First-principles data

formula, space group, system, theory, average strain perpendicular to the loading direction [%]
β-ReCl4, P2/c, +2% uniaxial strain along [001], PBE+D3(BJ), -0.373
HfZrSi2O8, I-4m2, +1% uniaxial strain along [001], DFT (PBE), -0.309
CuNbO3, "R-3c, rhombohedral", under uniaxial strain of -3% in the [11-20] direction, DFT (PBE), 1.215
hcp zinc, "P63/mmc, hexagonal", under uniaxial strain of -1% in the [0001] direction, DFT (PBEsol), 0.124
Cs3BiSbBr9, "P3m1, trigonal", under uniaxial strain of -1.2% in the [1-100] direction, DFT (PBE), 0.327
iridium oxide, "P42/mnm, tetragonal", under uniaxial strain of +2% in the [001] direction, DFT (r2SCAN), -0.637
Ga7N4P3, "R3m, rhombohedral", under uniaxial strain of +1% in the [0001] direction, DFT (PBEsol), -0.245
Cs2SrV4O12, "P4/mmm, tetragonal", under uniaxial strain of +3% in the [001] direction, DFT (r2SCAN), -0.712
zinc germanium nitride, "P3m1, trigonal", under uniaxial strain of +0.8% in the [11-20] direction, DFT (PBE), -0.179
PbAlGeH, "P3m1, trigonal", under uniaxial strain of -1.5% in the [0001] direction, DFT (PBEsol), 0.322
alpha-lithium aluminate, -, under uniaxial strain of +1% in the [0001] direction, DFT (PBEsol), -0.059
FeZnTe2, "P-4m2, tetragonal", under uniaxial strain of +3.6% in the [110] direction, rev-vdW-DF2, -1.181